Q: What does rev-vdW-DF2 give for SbGaS₃ in R3m?
A: The CBM effective mass is 0.35 mₑ.